According to r2SCAN-D4//ωB97X-D3(BJ), the process CrO2Cl(g) + e⁻ → CrOCl(g) + O⁺(g) + 2e⁻ (remark: not checked against measurements; the double hybrid and the other functionals disagree) has a 0 K thermochemical limit for the reaction of 18.81 eV.

According to ωB97M-V//ωB97X-D3(BJ), the gas-phase dissociative ionization e⁻ + PFBr → PBr⁺ + F + 2 e⁻ (remark: not checked against measurements) has a 0 K thermochemical limit for the reaction of 13.73 eV.

At the B2GP-PLYP-D3(BJ)//ωB97X-D3(BJ) level, the gas-phase dissociative ionization e⁻ + Ga(hfac) → Ga⁺ + hfac + 2 e⁻ (hfac: hexafluoroacetylacetonato) (remark: not checked against measurements) shows a 0 K thermochemical limit for the reaction of 10.78 eV.

According to PBE0-D3(BJ)//ωB97X-D3(BJ), the gas-phase dissociative electron attachment e⁻ + InPhCl2 → InPhCl + Cl⁻ (remark: not checked against measurements) has a 0 K thermochemical limit for the reaction of 0.37 eV.

According to r2SCAN-D4//ωB97X-D3(BJ), dissociative electron attachment to gas-phase IrOBr3 yielding O⁻ and IrBr3 (remark: not checked against measurements) has a 0 K thermochemical limit for the reaction of 2.83 eV.

At the CCSD(T)//ωB97X-D3(BJ) level, the gas-phase dissociative electron attachment e⁻ + SiMe2(CF3) → SiMe2⁻ + CF3 (remark: not checked against measurements) shows a 0 K thermochemical limit for the reaction of 2.24 eV.

At the B2GP-PLYP-D3(BJ)//ωB97X-D3(BJ) level, the gas-phase ion-pair formation e⁻ + NiF(dmamp) → Ni(dmamp)⁺ + F⁻ + e⁻ (dmamp: 1-dimethylamino-2-methyl-2-propoxo) (remark: not checked against measurements) shows a 0 K thermochemical limit for the reaction of 8.33 eV.

According to ωB97M-V//ωB97X-D3(BJ), the gas-phase dissociative ionization e⁻ + YH(NHMe)2 → YH(NHMe) + NHMe⁺ (rearranged) + 2 e⁻ (remark: not checked against measurements) has a 0 K thermochemical limit for the reaction of 9.91 eV.

At the CCSD(T)//ωB97X-D3(BJ) level, the gas-phase DEA reaction SeOF3 + e⁻ → SeOF2⁻ + F (remark: not checked against measurements) shows a 0 K thermochemical limit for the reaction of -1.09 eV.

According to PBE0-D3(BJ)//ωB97X-D3(BJ), the gas-phase dissociative electron attachment e⁻ + CuCl(NCMe) → Cu(NCMe) + Cl⁻ (NCMe: acetonitrile) (remark: not checked against measurements) has a 0 K thermochemical limit for the reaction of 1.52 eV.

At the r2SCAN-D4//ωB97X-D3(BJ) level, the gas-phase dissociative ionization e⁻ + AlF(OH)2 → AlF(OH)⁺ + OH + 2 e⁻ (remark: not checked against measurements) shows a 0 K thermochemical limit for the reaction of 13.34 eV.

According to ωB97M-V//ωB97X-D3(BJ), the capture of a free electron by vapor-phase Fe(CO)3(N2) with dissociation to Fe(CO)3⁻ + N2 (remark: not checked against measurements; a ground state's spin is unsure) has a 0 K thermochemical limit for the reaction of -0.77 eV.

At the CCSD(T)//ωB97X-D3(BJ) level, the process RhCl2(OH)(g) + e⁻ → RhCl(OH)(g) + Cl⁺(g) + 2e⁻ (remark: not checked against measurements; some of this molecule's thresholds have a large triples correction; a ground state's spin is unsure) shows a 0 K thermochemical limit for the reaction of 15.30 eV.

At the r2SCAN-D4//ωB97X-D3(BJ) level, the gas-phase ion-pair formation e⁻ + SiCl2(NMe2) → SiCl(NMe2)⁺ + Cl⁻ + e⁻ (remark: not checked against measurements) shows a 0 K thermochemical limit for the reaction of 7.70 eV.

According to PBE0-D3(BJ)//ωB97X-D3(BJ), the process C2HF(g) + e⁻ → C2F(g) + H⁺(g) + 2e⁻ (parent molecule: fluoroacetylene) has a 0 K thermochemical limit for the reaction of 19.24 eV.

At the CCSD(T)//ωB97X-D3(BJ) level, the gas-phase dissociative ionization e⁻ + AlF → Al⁺ + F + 2 e⁻ (remark: not checked against measurements) shows a 0 K thermochemical limit for the reaction of 12.92 eV.

According to B2GP-PLYP-D3(BJ)//ωB97X-D3(BJ), the gas-phase dissociative ionization e⁻ + IrMeCl → IrCl + CH3⁺ + 2 e⁻ (remark: not checked against measurements; a ground state's spin is unsure) has a 0 K thermochemical limit for the reaction of 12.46 eV.

According to ωB97M-V//ωB97X-D3(BJ), the reaction AlH3(CO)(g) + e⁻ → AlH2(CO)⁺(g) + H(g) + 2e⁻ (remark: not checked against measurements) has a 0 K thermochemical limit for the reaction of 10.08 eV.

At the r2SCAN-D4//ωB97X-D3(BJ) level, the gas-phase dissociative ionization e⁻ + TaCl2Br2 → TaClBr2⁺ + Cl + 2 e⁻ (remark: not checked against measurements) shows a 0 K thermochemical limit for the reaction of 11.77 eV.

At the r2SCAN-D4//ωB97X-D3(BJ) level, the electron-induced dipolar dissociation of gaseous MnOF2 into F⁻ and MnOF⁺ (remark: not checked against measurements) shows a 0 K thermochemical limit for the reaction of 11.40 eV.

At the PBE0-D3(BJ)//ωB97X-D3(BJ) level, the gas-phase dissociative ionization e⁻ + NbOF3 → NbOF2 + F⁺ + 2 e⁻ (remark: not checked against measurements) shows a 0 K thermochemical limit for the reaction of 23.54 eV.

At the B2GP-PLYP-D3(BJ)//ωB97X-D3(BJ) level, the gas-phase dissociative ionization e⁻ + Pt(MeCp)Me2 → Pt(MeCp)Me⁺ + CH3 + 2 e⁻ (remark: not checked against measurements) shows a 0 K thermochemical limit for the reaction of 9.32 eV.

At the B2GP-PLYP-D3(BJ)//ωB97X-D3(BJ) level, the gas-phase ion-pair formation e⁻ + MoCp2(OMe)2 → MoCp(OMe)2⁺ + Cp⁻ + e⁻ (remark: not checked against measurements) shows a 0 K thermochemical limit for the reaction of 6.36 eV.

At the ωB97M-V//ωB97X-D3(BJ) level, the gas-phase dissociative ionization e⁻ + CuCp(NMe3) → Cu(NMe3)⁺ + Cp + 2 e⁻ (remark: not checked against measurements) shows a 0 K thermochemical limit for the reaction of 8.78 eV.

According to PBE0-D3(BJ)//ωB97X-D3(BJ), the gas-phase dissociative ionization e⁻ + Sn(OH)(dmamp) → Sn(dmamp) + OH⁺ + 2 e⁻ (dmamp: 1-dimethylamino-2-methyl-2-propoxo) (remark: not checked against measurements) has a 0 K thermochemical limit for the reaction of 16.96 eV.

At the CCSD(T)//ωB97X-D3(BJ) level, the capture of a free electron by vapor-phase InH3(PH3) with dissociation to InH3⁻ + PH3 (remark: not checked against measurements) shows a 0 K thermochemical limit for the reaction of -0.17 eV.

According to B2GP-PLYP-D3(BJ)//ωB97X-D3(BJ), the gas-phase dissociative ionization e⁻ + SiH2(SH) → SiH(SH) + H⁺ + 2 e⁻ (remark: not checked against measurements) has a 0 K thermochemical limit for the reaction of 15.85 eV.

According to PBE0-D3(BJ)//ωB97X-D3(BJ), the process MoO2I2(g) + e⁻ → MoOI2(g) + O⁺(g) + 2e⁻ (remark: not checked against measurements) has a 0 K thermochemical limit for the reaction of 19.63 eV.

According to ωB97M-V//ωB97X-D3(BJ), the gas-phase dissociative electron attachment e⁻ + IrCl(PF3) → IrCl⁻ + PF3 (remark: not checked against measurements; a ground state's spin is unsure) has a 0 K thermochemical limit for the reaction of 0.49 eV.

At the r2SCAN-D4//ωB97X-D3(BJ) level, the gas-phase dissociative electron attachment e⁻ + ZrMeCl2 → ZrCl2 + CH3⁻ (remark: not checked against measurements) shows a 0 K thermochemical limit for the reaction of 3.11 eV.

At the ωB97M-V//ωB97X-D3(BJ) level, the gas-phase DEA reaction Si(O)H2 + e⁻ → Si(O)H⁻ + H (remark: not checked against measurements) shows a 0 K thermochemical limit for the reaction of 1.47 eV.

According to B2GP-PLYP-D3(BJ)//ωB97X-D3(BJ), dissociative electron attachment to gas-phase N2H yielding H⁻ and N2 (parent molecule: diazenyl radical) (remark: not checked against measurements; the neutral has a lower form) has a 0 K thermochemical limit for the reaction of -0.92 eV.